Calculated properties

amorphous In-Zn mixed oxide with a molar In-to-Zn ratio of 1:2, Zn atom (bonded to 4 O; 3.83 Å from the defect) at an O vacancy holding two H (charge 0; as two H on metals; the missing O was bonded to 1 In and 3 Zn; nearest metals Zn at 1.8 Å, In at 1.8 Å, Zn at 2.2 Å, Zn at 2.7 Å and In at 3.2 Å) by DFT-r2SCAN (remark: not checked against measurements; a learned potential made the glass; with the core hole its sign may differ) → Zn 1s binding energy shift in the initial-state approximation, relative to the Zn mean in the pristine film -0.70 eV, Zn 1s binding energy shift in the initial-state approximation, relative to the same atom without the defect -0.35 eV
amorphous Ga-Zn oxide (Ga:Zn = 1:2), Zn atom (bonded to 4 O; 2.60 Å from the defect) at interstitial H (charge -1; as a hydroxyl; nearest metals Zn at 2.2 Å, Zn at 2.4 Å, Zn at 2.5 Å, Zn at 2.6 Å and Zn at 2.7 Å) by DFT-r2SCAN (remark: not checked against measurements; a learned potential made the glass; metals trap two of the electrons, and in HSE06 such forms are almost never as stable as charge +1; includes a lasting rearrangement of the glass; without the cell's charged background, about 0.2 eV higher per unit of positive charge; with the core hole its sign may differ) → Zn 1s binding energy shift in the initial-state approximation, relative to the Zn mean in the pristine film -0.01 eV, Zn 1s binding energy shift in the initial-state approximation, relative to the same atom without the defect -0.20 eV